Computed values

Calculations on C₂H₆Cd (#14) (under 4 GPa) with HSE06+D3(BJ) yield a calculated lowest direct band-gap energy E_dir of 5.052 eV.
Calculations on Hg₃MgS₄ (#38) (shear strain of +3.6% between the [001] and [010] directions) with HSE06 yield a calculated lowest direct band-gap energy E_dir of 1.108 eV, a strain energy of 2.767 meV/atom and a shear stress of 0.976 GPa.
Calculations on Sn3Se4Te2 (P-6m2) with rev-vdW-DF2 yield a heat of formation of -0.1 eV per atom.
Calculations on Ba2GeSe4 (P21/m) (+3% biaxial strain in the (100) plane, other dimensions held) with BEEF-vdW yield a calculated band gap of 1.7 eV.